Calculated properties

Calculations on Sc4HfPd5 (P4/mmm, tetragonal) with PET-OMat-S (machine-learned potential) yield a lowest Γ-point phonon frequency excluding acoustic modes (imaginary reported as negative) of 40.04 cm-1.
Calculations on Zn6Se4TeS (C222) with PET-MAD-S 1.6 (machine-learned potential) yield a K_0 of 60 GPa.